Computed values

Within LDA, Ca2O4Pd in Cmmm is found to have a shear modulus (Hill average) of 58.65 GPa, a Young's modulus (Hill average) of 150.2 GPa, a Poisson's ratio (Hill average) of 0.280, a longitudinal speed of sound in a polycrystal of 6.632 km/s and a transverse speed of sound in a polycrystal of 3.663 km/s.